HSE06 + SOC predicts that Al0.1875Ga0.8125N/In0.3125Al0.6875N on GaN(0001) (remark: the electron barrier from the first layer into the second missed its lab check) has a calculated band gap of In0.3125Al0.6875N of 3.204 eV. HSE06 + SOC predicts that the In0.4375Al0.5625P0.1875Sb0.8125–InAs0.5625P0.125Sb0.3125 heterointerface, (001) orientation, at the in-plane lattice constant of InAs (remark: the electron barrier from the first layer into the second and hole barrier from the first layer into the second missed their lab checks) has a calculated band gap of InAs0.5625P0.125Sb0.3125 of 0.126 eV.